Simulation summary

vanadium on W's site beside an adatom of H in free-standing monolayer 2H-WS2 was studied in dielectric-dependent range-separated hybrid r²SCAN (remark: a charge is only barely stable), where its most stable charge with Fermi level in mid gap equals 0.00 e, its highest stable charge equals 1 e and its lowest stable charge equals -1 e.
Within dielectric-dependent range-separated hybrid r²SCAN, freestanding monolayer h-BN with CH3 at the N site is found to have a most stable charge with Fermi level in mid gap of 0.00 e, a highest stable charge of 2 e and a lowest stable charge of -2 e.
the Cl_S–V_S complex with the vacancy across the layer in free-standing monolayer 2H-MoS2 was studied in HSE06, where its most stable charge with Fermi level in mid gap equals 0.00 e, its highest stable charge equals 1 e and its lowest stable charge equals -1 e.
Within dielectric-dependent range-separated hybrid r²SCAN, Nb_Pt point defect in suspended monolayer 1T-PtSe2 is found to have a most stable charge with Fermi level in mid gap of 0.00 e, a highest stable charge of 1 e and a lowest stable charge of -1 e.
Within dielectric-dependent range-separated hybrid r²SCAN, Mo_Hf point defect in suspended monolayer 1T-HfS2 is found to have a most stable charge with Fermi level in mid gap of -1 e, a highest stable charge of 2 e and a lowest stable charge of -1 e.
C on S's site in free-standing monolayer 1T-PtS2 was studied in HSE06, where its most stable charge with Fermi level in mid gap equals 0.00 e, its highest stable charge equals 0.00 e and its lowest stable charge equals -1 e.
W on Mo's site beside a vacancy of Te in free-standing monolayer 2H-MoTe2 was studied in HSE06, where its most stable charge with Fermi level in mid gap equals 0.00 e, its highest stable charge equals 0.00 e and its lowest stable charge equals -1 e.
Mo_Se defect in a free-standing 2H-MoSe2 monolayer was studied in HSE06, where its most stable charge with Fermi level in mid gap equals 0.00 e, its highest stable charge equals 1 e and its lowest stable charge equals -1 e.
F_Se in a penta-PdSe2 single layer without substrate was studied in HSE06, where its most stable charge with Fermi level in mid gap equals 0.00 e, its highest stable charge equals 0.00 e and its lowest stable charge equals -1 e.
F on Se's site beside a vacancy of Se in the same plane in free-standing monolayer 2H-WSe2 was studied in dielectric-dependent range-separated hybrid r²SCAN, where its most stable charge with Fermi level in mid gap equals 0.00 e, its highest stable charge equals 1 e and its lowest stable charge equals -1 e.
C_Se defect in a free-standing GaSe monolayer was studied in rev-vdW-DF2, where its most stable charge with Fermi level in mid gap equals 0.00 e.
Within r²SCAN+rVV10, Zr on Hf's site in free-standing monolayer 1T-HfSe2 is found to have a most stable charge with Fermi level in mid gap of 0.00 e.
Within HSE06, Te vacancy in freestanding monolayer 2H-WTe2 is found to have a most stable charge with Fermi level in mid gap of 0.00 e, a highest stable charge of 0.00 e and a lowest stable charge of -1 e.
Within r²SCAN+rVV10, Sn_Bi defect in a free-standing BiOCl monolayer is found to have a most stable charge with Fermi level in mid gap of 1 e.
a vacancy of Sn beside a vacancy of S in free-standing monolayer 1T-SnS2 was studied in HSE06 (remark: a further charge may be stable; a charge is only barely stable), where its most stable charge with Fermi level in mid gap equals 0.00 e, its highest stable charge equals 2 e and its lowest stable charge equals -2 e.
Within HSE06, an adatom of H on the Se face on free-standing monolayer WSSe (Janus 2H) is found to have a most stable charge with Fermi level in mid gap of 0.00 e, a highest stable charge of 1 e and a lowest stable charge of -1 e.
Within HSE06, an adatom of C on free-standing monolayer phosphorene is found to have a most stable charge with Fermi level in mid gap of 0.00 e, a highest stable charge of 0.00 e and a lowest stable charge of -1 e.
an in-plane Se divacancy in free-standing puckered monolayer SnSe was studied in rev-vdW-DF2, where its most stable charge with Fermi level in mid gap equals 0.00 e.
an adatom of H on the Se face on free-standing monolayer MoSSe (Janus 2H) was studied in HSE06, where its most stable charge with Fermi level in mid gap equals 0.00 e, its highest stable charge equals 1 e and its lowest stable charge equals -1 e.
Within dielectric-dependent range-separated hybrid r²SCAN, Rh_Pd in a penta-PdS2 single layer without substrate (remark: a charge is only barely stable) is found to have a most stable charge with Fermi level in mid gap of 0.00 e, a highest stable charge of 1 e and a lowest stable charge of -1 e.
vanadium on Zr's site in free-standing monolayer 1T-ZrS2 was studied in rev-vdW-DF2, where its most stable charge with Fermi level in mid gap equals 0.00 e.
N on an outer site of S in free-standing monolayer TiS3 was studied in rev-vdW-DF2, where its most stable charge with Fermi level in mid gap equals -1 e.
Within rev-vdW-DF2, the (NH)_Se substitutional defect in an isolated InSe monolayer is found to have a most stable charge with Fermi level in mid gap of 0.00 e.